First-principles data

According to ωB97M-V/SMD//B3LYP-D4 with no outer waters, Pb(C3H3O4)(H2O)3⁺ (aq) (roughly square pyramidal, singlet, ligand bound by 2 carboxyl O, protonated at carboxyl O; ligand, in any protonation state: malonate) has a lowest lead–carboxyl oxygen Wiberg bond order of 0.18, a highest Wiberg bond index for coordination of the ligand's carboxyl oxygen to lead of 0.30, a Pb–Ow Wiberg bond index (min) of 0.21 and a max. WBI(Pb–OH2) of 0.23.